Relaxed structures from a DFT study of these cases:
- an O vacancy with added N near the interface of SiO2 on Si(001) (model 2)
- an O vacancy near the interface of SiO2 on Si(001) (model 2)

They can include metastable forms and reference structures, such as a clean host or a free molecule. Learned potentials proposed many of the starting structures, and made any amorphous part.

A periodic cell (H6NO83Si167, charge +1), relaxed in r2SCAN:
257
Lattice="12.1738 0 0 0 12.1738 0 0.0833 -0.0539 29.9199" pbc="T T T"
H 12.119 8.199 0.06
Si 9.058 6.967 0.208
Si 7.016 10.761 0.542
Si 4.103 5.266 0.675
O 7.843 7.948 0.673
Si 0.931 0.42 0.805
O 8.598 5.59 0.927
H 3.514 1.253 1.139
Si 10.047 3.024 1.085
O 3.863 6.819 1.064
Si 11.155 7.773 1.089
O 2.04 11.439 1.145
Si 4.902 1.778 1.225
Si 0.01 4.112 1.221
Si 10.902 11.659 1.252
Si 7.305 8.861 1.943
O 2.981 9.12 1.892
Si 6.139 0.072 2.213
Si 8.725 4.61 2.232
Si 1.124 2.35 2.29
Si 4.731 3.779 2.377
Si 3.533 7.669 2.418
Si 9.912 1.166 2.476
Si 12.043 6.086 2.462
Si 10.983 9.674 2.463
Si 2.506 10.584 2.457
Si 6.731 4.3 3.541
Si 5.578 8.022 3.514
Si 7.921 0.685 3.634
Si 9.021 9.214 3.622
Si 4.345 11.52 3.617
Si 2.944 3.026 3.677
Si 1.783 6.698 3.704
Si 10.262 5.484 3.822
Si 0.623 10.245 3.824
Si 11.636 1.834 3.868
Si 6.122 6.154 4.907
Si 3.667 1.187 4.975
Si 7.301 2.502 4.99
Si 2.381 4.86 5.049
Si 9.628 7.378 5.046
Si 4.927 9.738 5.018
Si 8.479 11.02 5.019
Si 0.036 12.13 5.124
Si 10.963 3.679 5.153
Si 1.207 8.455 5.165
Si 5.478 1.855 6.348
Si 4.278 5.503 6.31
Si 1.88 0.591 6.413
Si 9.104 3.062 6.425
Si 7.85 6.742 6.417
Si 11.487 7.92 6.436
Si 3.084 9.126 6.398
Si 6.69 10.388 6.407
Si 10.324 11.57 6.401
Si 0.606 4.299 6.483
Si 6.079 0.039 7.741
Si 4.871 3.681 7.718
Si 3.662 7.303 7.733
Si 9.731 1.223 7.761
Si 1.238 2.426 7.767
Si 8.492 4.903 7.765
Si 12.13 6.119 7.814
Si 7.276 8.576 7.786
Si 10.927 9.766 7.784
Si 2.465 10.951 7.773
Si 7.912 0.608 9.104
Si 11.576 1.812 9.119
Si 3.053 3.06 9.116
Si 6.679 4.277 9.123
Si 1.82 6.751 9.115
Si 5.439 7.957 9.117
Si 0.605 10.375 9.121
Si 4.267 11.611 9.122
Si 10.309 5.495 9.155
Si 9.109 9.18 9.151
Si 2.431 4.906 10.442
Si 12.191 0.007 10.526
Si 3.636 1.232 10.513
Si 7.28 2.406 10.454
Si 10.936 3.632 10.464
Si 6.067 6.136 10.451
Si 9.716 7.354 10.489
Si 1.21 8.572 10.501
Si 4.852 9.795 10.48
Si 8.539 11.016 10.533
Si 9.107 2.981 11.802
Si 0.6 4.286 11.779
Si 4.255 5.51 11.807
Si 7.869 6.785 11.814
Si 6.679 10.407 11.826
Si 1.831 0.6 11.925
Si 5.477 1.81 11.854
Si 11.533 7.98 11.854
Si 3.025 9.232 11.857
Si 10.388 11.604 11.936
Si 8.409 4.848 13.009
Si 12.111 6.095 13.119
Si 3.662 7.374 13.113
Si 1.25 2.515 13.177
Si 4.907 3.679 13.156
Si 7.317 8.639 13.201
Si 6.031 -0.02 13.254
Si 9.76 1.267 13.311
Si 10.971 9.763 13.329
Si 2.407 10.955 13.386
Si 10.154 5.515 14.326
Si 1.785 6.781 14.371
Si 3.121 3.03 14.509
Si 6.72 4.29 14.522
Si 5.483 7.987 14.49
Si 7.872 0.545 14.583
Si 11.66 2.039 14.632
Si 9.099 9.236 14.673
Si 0.567 10.339 14.815
Si 4.271 11.518 14.753
Si 2.736 5.073 15.613
Si 7.387 2.451 15.822
Si 6.335 6.236 15.788
Si 9.324 7.172 15.768
Si 12.147 0.197 16.035
Si 3.689 1.281 16
Si 10.751 3.945 15.97
Si 1.101 8.273 16.053
Si 4.837 9.582 16.111
Si 8.462 11.018 16.149
O 7.835 6.7 16.403
N 11.703 5.193 16.904
Si 1.025 4.406 16.974
Si 11.372 6.946 16.976
Si 4.297 6.079 17.075
Si 10.087 0.285 17.239
Si 5.607 1.987 17.219
Si 9.272 2.591 17.248
Si 3.202 8.234 17.316
Si 1.847 0.76 17.385
Si 6.727 9.969 17.531
O 5.425 3.365 18.068
H 2.24 11.745 18.179
O 6.074 0.873 18.3
Si 1.594 2.798 18.572
O 11.309 7.345 18.563
O 8.954 3.258 18.72
Si 4.349 4.392 18.697
O 10.534 9.905 18.71
O 3.024 8.535 18.922
O 3.002 3.518 18.989
Si 6.005 11.603 19.022
Si 7.308 8.403 19.328
Si 10.637 11.445 19.251
O 8.884 7.961 19.35
Si 10.431 8.434 19.382
O 6.34 7.081 19.462
O 4.503 11.391 19.599
O 0.601 2.911 19.83
O 12.148 11.737 19.796
O 4.903 4.94 20.106
Si 8.916 3.055 20.33
O 7.008 11.598 20.289
Si 3.004 8.328 20.536
O 9.63 11.709 20.497
Si 5.459 6.362 20.645
H 7.055 9.167 20.566
O 8.088 1.726 20.689
O 2.356 0.038 20.836
O 11.101 8.603 20.832
O 10.41 2.821 20.871
Si 8.227 0.155 21.043
O 4.177 7.298 20.989
O 1.533 7.846 20.994
Si 3.684 11.283 20.989
O 8.257 4.336 21.059
Si 11.966 2.718 21.219
O 3.276 9.746 21.239
Si 0.777 12.078 21.173
Si 0.073 7.856 21.702
O 0.194 1.271 21.801
O 11.746 6.325 21.78
O 6.391 5.984 21.916
O 0.622 10.906 22.241
O 4.604 11.746 22.221
O 0.146 3.819 22.32
Si 7.337 4.728 22.347
H 8.143 12.106 22.485
O 6.502 3.401 22.763
Si 12.017 5.264 22.958
O 0.074 8.588 23.152
Si 12.2 10.166 23.537
O 8.223 5.162 23.632
O 1.146 5.783 23.734
Si 4.597 -0.002 23.781
O 4.924 1.57 23.817
O 10.698 10.727 23.774
O 10.795 5.288 23.994
Si 6.088 2.627 24.129
O 3.129 11.858 24.382
Si 9.433 4.758 24.639
O 5.712 11.393 24.633
O 9.58 3.146 24.744
O 7.342 1.837 24.801
O 0.955 10.451 24.836
O 8.204 10.615 24.779
O 3.232 5.176 25.02
O 5.583 6.349 24.957
O 6.305 8.873 24.954
Si 9.724 11.073 25.024
O 5.509 3.735 25.14
O 9.664 0.514 25.233
Si 1.652 5.395 25.205
Si 8.835 1.893 25.442
Si 6.723 10.379 25.358
Si 4.738 5.088 25.52
Si 2.369 10.943 25.471
O 0.953 3.98 25.624
Si 6.039 7.593 25.885
O 3.295 9.68 25.882
O 9.222 5.435 26.096
O 1.3 6.623 26.204
O 10.317 10.159 26.215
O 2.9 2.442 26.551
O 7.385 7.231 26.701
O 0.435 1.556 26.819
Si 1.367 2.905 26.774
O 2.123 11.743 26.849
O 4.863 7.908 26.949
O 8.74 2.218 27.019
O 6.668 10.536 26.988
O 4.722 5.174 27.136
H 3.612 2.644 27.167
Si 8.28 6.019 27.279
Si 3.727 8.992 27.294
O 12.02 8.5 27.5
Si 1.094 7.43 27.597
Si 11.124 9.867 27.573
Si 0.893 0.225 27.66
O 7.303 4.815 27.773
O 11.995 11.207 27.854
O 2.427 8.291 27.951
O 5.423 2.926 28.088
O 1.154 3.683 28.16
Si 5.767 4.517 28.165
O 5.495 0.301 28.266
O 4.404 10.066 28.314
Si 5.821 10.874 28.358
O 9.275 0.155 28.495
Si 8.861 1.722 28.537
O 9.144 6.606 28.522
O 0.906 6.276 28.735
O 9.994 9.786 28.759
Si 5.852 1.681 29.046
O 1.28 0.736 29.153
O 7.446 1.819 29.308
Si 1.307 4.79 29.304
O 9.862 2.658 29.395
O 5.49 5.135 29.624
Si 9.384 11.096 29.58
O 2.875 4.737 29.767

A periodic cell (H6NO83Si167, charge +1), relaxed in r2SCAN:
257
Lattice="12.1738 0 0 0 12.1738 0 0.0833 -0.0539 29.9199" pbc="T T T"
H 12.126 8.178 0.068
Si 9.064 6.945 0.208
Si 7.016 10.742 0.532
Si 4.107 5.244 0.667
O 7.851 7.931 0.668
Si 0.927 0.4 0.815
O 8.598 5.574 0.935
H 3.521 1.224 1.125
Si 10.056 3.002 1.09
O 3.866 6.794 1.067
Si 11.159 7.749 1.093
Si 4.907 1.754 1.216
Si 0.021 4.09 1.215
O 2.034 11.414 1.153
Si 10.9 11.636 1.258
Si 7.308 8.84 1.937
O 2.976 9.091 1.9
Si 6.141 0.045 2.209
Si 8.728 4.583 2.231
Si 1.127 2.326 2.297
Si 4.731 3.75 2.37
Si 3.536 7.641 2.42
Si 9.913 1.142 2.484
Si 12.047 6.059 2.464
Si 10.983 9.648 2.467
Si 2.505 10.557 2.461
Si 6.731 4.262 3.535
Si 5.585 7.992 3.514
Si 7.921 0.653 3.638
Si 9.021 9.182 3.626
Si 4.35 11.489 3.618
Si 2.951 2.995 3.678
Si 1.787 6.663 3.707
Si 10.266 5.449 3.823
Si 0.622 10.214 3.835
Si 11.64 1.805 3.876
Si 6.124 6.115 4.899
Si 3.671 1.153 4.978
Si 7.299 2.467 4.994
Si 9.631 7.341 5.045
Si 4.932 9.705 5.019
Si 8.481 10.987 5.023
Si 2.388 4.825 5.052
Si 0.039 12.098 5.134
Si 10.965 3.646 5.161
Si 1.217 8.418 5.169
Si 4.284 5.47 6.309
Si 1.888 0.555 6.42
Si 5.479 1.818 6.357
Si 9.103 3.025 6.428
Si 7.847 6.694 6.409
Si 11.49 7.878 6.435
Si 3.094 9.084 6.406
Si 6.695 10.353 6.414
Si 10.325 11.531 6.412
Si 0.612 4.262 6.487
Si 4.875 3.648 7.719
Si 3.672 7.259 7.747
Si 6.083 0 7.753
Si 9.729 1.188 7.767
Si 1.245 2.389 7.772
Si 8.495 4.866 7.767
Si 12.14 6.08 7.819
Si 7.272 8.522 7.772
Si 10.932 9.717 7.785
Si 2.473 10.905 7.778
Si 7.913 0.575 9.12
Si 11.581 1.77 9.117
Si 3.062 3.031 9.117
Si 6.68 4.24 9.127
Si 1.825 6.708 9.124
Si 5.45 7.908 9.137
Si 9.097 9.111 9.13
Si 0.614 10.323 9.121
Si 4.274 11.56 9.134
Si 10.313 5.452 9.155
Si 3.656 1.196 10.5
Si 7.281 2.389 10.472
Si 10.943 3.59 10.463
Si 2.435 4.864 10.457
Si 6.096 6.093 10.475
Si 9.723 7.308 10.489
Si 1.216 8.521 10.514
Si 4.859 9.737 10.507
Si 8.523 10.936 10.497
Si 12.187 12.125 10.51
Si 9.118 2.952 11.815
Si 0.599 4.239 11.79
Si 4.265 5.472 11.82
Si 6.681 10.363 11.846
Si 1.848 0.564 11.876
Si 5.479 1.782 11.873
Si 7.901 6.725 11.851
Si 11.533 7.935 11.858
Si 3.017 9.176 11.891
Si 10.361 11.497 11.873
Si 1.239 2.431 13.149
Si 8.498 4.82 13.084
Si 12.105 6.056 13.124
Si 9.712 1.127 13.212
Si 4.904 3.659 13.178
Si 3.701 7.314 13.16
Si 7.352 8.595 13.216
Si 10.973 9.718 13.325
Si 6.034 12.123 13.27
Si 2.424 10.944 13.36
Si 1.764 6.73 14.39
Si 11.589 1.795 14.465
Si 3.078 3.015 14.51
Si 6.744 4.259 14.529
Si 10.267 5.412 14.467
Si 5.516 7.965 14.524
Si 7.878 0.508 14.599
Si 9.124 9.174 14.703
Si 0.583 10.361 14.769
Si 4.269 11.498 14.753
Si 2.608 4.991 15.666
Si 7.416 2.436 15.843
Si 10.977 3.609 15.784
Si 6.368 6.199 15.81
Si 9.401 7.116 15.843
Si 12.137 0.145 16.037
Si 3.677 1.27 15.977
Si 1.195 8.362 15.955
Si 4.873 9.585 16.126
Si 8.487 10.985 16.173
O 7.878 6.652 16.423
Si 0.594 4.534 16.987
Si 4.237 6.043 17.027
Si 11.483 7.326 17.138
Si 5.587 1.987 17.197
Si 9.358 2.607 17.199
Si 10.097 0.267 17.285
Si 1.795 0.9 17.343
Si 3.222 8.235 17.286
N 0.104 5.972 17.644
Si 6.754 9.966 17.561
O 5.352 3.351 18.053
H 2.162 11.952 18.243
O 6.039 0.856 18.258
O 11.251 8.397 18.335
Si 1.494 2.996 18.503
O 9.109 3.4 18.633
Si 4.296 4.396 18.694
O 3.015 8.539 18.884
O 2.932 3.576 19.018
Si 6.032 11.62 19.041
Si 7.3 8.378 19.342
O 9.734 10.229 19.348
O 8.852 7.825 19.361
O 6.267 7.114 19.485
Si 10.211 8.706 19.514
Si 10.437 11.682 19.473
O 4.534 11.383 19.62
O 0.488 2.938 19.769
O 12.019 11.646 19.879
O 4.892 4.939 20.09
Si 8.895 3.251 20.241
O 7.072 11.73 20.282
O 7.864 2.037 20.502
Si 2.948 8.33 20.495
H 7.104 9.19 20.565
O 9.644 0.187 20.712
Si 5.393 6.369 20.653
O 2.31 0.023 20.767
O 10.32 2.933 20.927
O 1.458 7.89 20.926
O 11.007 8.613 20.899
O 8.245 4.541 20.98
O 4.086 7.274 20.98
Si 3.644 11.28 20.965
Si 8.094 0.536 21.057
Si 11.899 2.764 21.182
O 3.242 9.741 21.205
Si 0.74 12.095 21.172
O 0.154 1.312 21.74
Si 12.207 7.882 21.694
O 11.724 6.349 21.794
O 6.311 6.013 21.944
O 4.532 11.745 22.221
O 0.148 3.838 22.291
Si 7.345 4.808 22.318
O 0.668 10.985 22.315
H 7.885 0.425 22.502
O 6.594 3.431 22.759
Si 12.023 5.273 22.947
O 0.104 8.62 23.144
O 8.256 5.241 23.591
Si 12.223 10.188 23.559
O 1.163 5.783 23.716
Si 4.587 0.02 23.768
O 4.963 1.584 23.753
O 10.712 10.732 23.788
O 10.827 5.285 24.015
Si 6.116 2.646 24.099
O 3.133 11.916 24.425
Si 9.434 4.787 24.616
O 5.703 11.396 24.607
O 9.545 3.172 24.722
O 7.33 1.845 24.83
O 8.202 10.645 24.76
O 6.323 8.878 24.948
O 0.966 10.455 24.874
O 3.241 5.215 25.024
O 5.615 6.351 24.96
Si 9.725 11.091 25.02
O 5.495 3.742 25.1
O 9.67 0.534 25.226
Si 1.656 5.397 25.191
Si 6.722 10.394 25.335
Si 8.836 1.91 25.437
Si 4.748 5.098 25.508
Si 2.384 10.964 25.488
O 0.979 3.97 25.607
Si 6.054 7.602 25.883
O 3.323 9.703 25.875
O 9.214 5.453 26.079
O 1.275 6.612 26.198
O 10.297 10.174 26.223
O 2.914 2.435 26.559
O 7.389 7.248 26.724
O 0.45 1.55 26.82
Si 1.382 2.901 26.764
O 4.866 7.908 26.936
O 2.138 11.735 26.886
O 8.772 2.226 27.021
O 6.664 10.546 26.969
O 4.732 5.165 27.126
H 3.63 2.654 27.165
Si 8.284 6.023 27.273
Si 3.732 8.993 27.28
O 12.015 8.498 27.499
Si 1.091 7.428 27.585
Si 11.121 9.868 27.567
Si 0.895 0.222 27.669
O 7.311 4.814 27.766
O 2.426 8.293 27.924
O 11.99 11.208 27.857
O 5.433 2.92 28.082
O 1.15 3.687 28.144
Si 5.776 4.512 28.155
O 5.497 0.295 28.265
O 4.411 10.054 28.317
Si 5.824 10.868 28.343
O 9.276 0.143 28.496
Si 8.873 1.713 28.532
O 9.156 6.587 28.525
O 0.92 6.278 28.737
O 9.998 9.775 28.762
Si 5.862 1.674 29.038
O 1.269 0.731 29.169
O 7.455 1.814 29.3
Si 1.311 4.786 29.293
O 9.876 2.635 29.403
O 5.495 5.121 29.619
Si 9.385 11.082 29.578
O 2.878 4.718 29.761

A periodic cell (H6NO83Si167, charge +3), relaxed in r2SCAN:
257
Lattice="12.1738 0 0 0 12.1738 0 0.0833 -0.0539 29.9199" pbc="T T T"
H 12.137 8.175 0.062
Si 9.073 6.917 0.192
Si 7.014 10.73 0.512
Si 4.122 5.237 0.654
O 7.863 7.892 0.689
Si 0.938 0.393 0.801
O 8.625 5.534 0.916
H 3.527 1.22 1.129
Si 10.083 2.982 1.078
O 3.882 6.786 1.074
Si 11.163 7.735 1.075
Si 4.917 1.743 1.202
Si 0.042 4.079 1.193
O 2.035 11.403 1.156
Si 10.905 11.626 1.25
Si 7.312 8.834 1.914
O 2.972 9.078 1.919
Si 6.146 0.029 2.197
Si 8.745 4.563 2.223
Si 1.139 2.319 2.287
Si 4.746 3.74 2.357
Si 12.06 6.046 2.446
Si 3.543 7.631 2.416
Si 9.917 1.123 2.487
Si 10.974 9.628 2.452
Si 2.502 10.55 2.46
Si 6.743 4.249 3.533
Si 5.597 7.982 3.532
Si 7.922 0.638 3.636
Si 9.016 9.165 3.64
Si 4.359 11.483 3.617
Si 2.967 2.983 3.668
Si 1.784 6.645 3.718
Si 10.288 5.437 3.821
Si 0.608 10.211 3.838
Si 11.65 1.805 3.864
Si 6.133 6.099 4.899
Si 3.678 1.145 4.979
Si 7.306 2.455 4.994
Si 2.399 4.805 5.049
Si 9.629 7.318 5.038
Si 4.923 9.692 5.019
Si 8.477 10.973 5.027
Si 0.028 12.092 5.133
Si 10.979 3.639 5.162
Si 1.207 8.404 5.162
Si 4.285 5.46 6.32
Si 1.888 0.556 6.416
Si 5.482 1.813 6.359
Si 9.107 3.019 6.426
Si 7.846 6.685 6.425
Si 11.483 7.867 6.449
Si 3.084 9.082 6.415
Si 6.692 10.348 6.421
Si 10.323 11.527 6.42
Si 0.618 4.257 6.496
Si 4.883 3.64 7.726
Si 3.664 7.246 7.749
Si 6.079 -0.006 7.757
Si 9.729 1.183 7.773
Si 1.253 2.384 7.779
Si 8.504 4.854 7.772
Si 12.144 6.071 7.825
Si 7.26 8.511 7.778
Si 10.918 9.706 7.793
Si 2.459 10.902 7.78
Si 7.909 0.575 9.124
Si 11.577 1.772 9.124
Si 3.061 3.028 9.128
Si 6.679 4.237 9.135
Si 1.821 6.707 9.142
Si 5.44 7.904 9.149
Si 9.088 9.11 9.144
Si 0.609 10.323 9.129
Si 4.27 11.56 9.138
Si 10.308 5.452 9.167
Si 3.656 1.192 10.506
Si 7.284 2.384 10.477
Si 10.949 3.592 10.472
Si 2.439 4.861 10.468
Si 6.092 6.084 10.483
Si 9.715 7.302 10.501
Si 1.207 8.521 10.524
Si 4.846 9.732 10.513
Si 8.51 10.935 10.504
Si 12.18 12.125 10.517
Si 9.111 2.955 11.822
Si 0.595 4.24 11.806
Si 4.262 5.469 11.832
Si 1.844 0.564 11.888
Si 5.475 1.783 11.879
Si 7.892 6.728 11.863
Si 11.527 7.94 11.868
Si 3.013 9.174 11.908
Si 6.673 10.367 11.859
Si 10.352 11.501 11.879
Si 8.49 4.822 13.093
Si 12.103 6.061 13.134
Si 9.708 1.132 13.216
Si 1.238 2.432 13.162
Si 4.901 3.655 13.188
Si 3.704 7.311 13.171
Si 7.341 8.592 13.228
Si 10.963 9.721 13.332
Si 6.028 12.126 13.278
Si 2.423 10.944 13.369
Si 1.763 6.73 14.404
Si 11.583 1.791 14.471
Si 3.078 3.011 14.524
Si 6.733 4.263 14.542
Si 10.261 5.413 14.471
Si 5.509 7.971 14.543
Si 7.87 0.513 14.611
Si 9.117 9.192 14.716
Si 0.576 10.364 14.784
Si 4.263 11.504 14.771
Si 2.637 5.001 15.673
Si 7.413 2.443 15.849
Si 10.967 3.608 15.784
Si 6.362 6.201 15.826
Si 9.384 7.121 15.834
Si 12.127 0.146 16.048
Si 3.677 1.272 15.994
Si 1.223 8.372 15.959
Si 4.876 9.595 16.139
Si 8.478 10.992 16.188
O 7.876 6.655 16.426
Si 0.593 4.529 16.965
Si 4.246 6.05 17.055
Si 11.476 7.333 17.138
Si 5.589 1.99 17.217
Si 9.347 2.611 17.213
Si 10.09 0.274 17.306
Si 3.237 8.242 17.312
Si 1.787 0.906 17.352
N 0.143 5.992 17.599
Si 6.755 9.964 17.583
O 5.352 3.352 18.068
O 6.057 0.851 18.255
O 11.244 8.394 18.331
H 2.143 11.969 18.268
Si 1.499 3.001 18.514
O 9.108 3.414 18.635
Si 4.303 4.397 18.721
O 3.024 8.549 18.899
O 2.931 3.582 19.024
Si 6.033 11.623 19.058
O 9.731 10.227 19.338
O 8.856 7.82 19.36
Si 7.303 8.369 19.363
O 6.265 7.111 19.493
Si 10.21 8.707 19.522
Si 10.432 11.678 19.495
O 4.529 11.393 19.614
O 0.467 2.952 19.748
O 12.016 11.642 19.879
O 4.892 4.942 20.11
Si 8.89 3.256 20.248
O 7.071 11.729 20.295
O 7.866 2.033 20.489
Si 2.954 8.339 20.516
H 7.114 9.187 20.58
O 9.638 0.177 20.731
Si 5.396 6.374 20.676
O 2.308 0.025 20.755
O 10.316 2.931 20.924
O 1.462 7.899 20.927
O 11.016 8.621 20.896
O 8.24 4.544 20.98
O 4.09 7.279 20.993
Si 3.645 11.292 20.969
Si 8.09 0.541 21.072
Si 11.895 2.768 21.178
O 3.253 9.752 21.217
Si 0.742 12.095 21.172
O 0.158 1.317 21.724
Si 12.212 7.886 21.699
O 11.729 6.353 21.787
O 6.319 6.02 21.958
O 4.537 11.77 22.213
O 0.158 3.845 22.273
Si 7.35 4.809 22.329
O 0.676 10.987 22.314
H 7.875 0.445 22.515
O 6.596 3.433 22.762
Si 12.034 5.276 22.94
O 0.109 8.621 23.147
O 8.268 5.237 23.594
Si 12.229 10.19 23.56
O 1.177 5.781 23.705
Si 4.59 0.028 23.767
O 4.963 1.592 23.765
O 10.72 10.735 23.782
O 10.841 5.281 24.009
Si 6.124 2.646 24.105
O 3.137 11.913 24.42
Si 9.451 4.782 24.612
O 5.709 11.398 24.596
O 9.56 3.167 24.722
O 8.21 10.645 24.749
O 7.341 1.841 24.826
O 6.329 8.878 24.935
O 0.97 10.454 24.876
O 3.253 5.195 25.018
O 5.621 6.351 24.954
Si 9.732 11.089 25.014
O 5.518 3.742 25.116
O 9.68 0.53 25.232
Si 1.668 5.386 25.177
Si 6.729 10.394 25.316
Si 8.846 1.906 25.431
Si 4.76 5.098 25.503
Si 2.392 10.958 25.483
O 0.989 3.96 25.595
Si 6.066 7.603 25.871
O 3.332 9.696 25.867
O 9.236 5.448 26.076
O 1.29 6.598 26.192
O 10.302 10.169 26.219
O 2.915 2.39 26.56
Si 1.39 2.887 26.746
O 7.405 7.25 26.709
O 0.452 1.541 26.814
O 4.885 7.908 26.934
O 2.146 11.72 26.886
O 8.775 2.221 27.019
O 6.673 10.545 26.955
H 3.646 2.679 27.115
O 4.738 5.167 27.125
Si 8.296 6.023 27.254
Si 3.742 8.985 27.269
O 12.028 8.489 27.494
Si 1.105 7.421 27.57
Si 11.134 9.858 27.553
Si 0.901 0.212 27.657
O 7.324 4.818 27.762
O 2.439 8.282 27.919
O 11.995 11.2 27.863
O 5.451 2.922 28.08
O 1.169 3.679 28.13
Si 5.79 4.516 28.144
O 5.505 0.293 28.259
O 4.415 10.05 28.311
Si 5.822 10.866 28.314
O 9.284 0.131 28.494
Si 8.879 1.702 28.523
O 9.165 6.585 28.515
O 0.929 6.276 28.733
O 10.012 9.756 28.757
Si 5.876 1.672 29.022
O 1.273 0.724 29.163
O 7.468 1.8 29.305
Si 1.328 4.782 29.267
O 9.892 2.612 29.403
O 5.512 5.119 29.616
Si 9.394 11.063 29.557
O 2.887 4.716 29.764
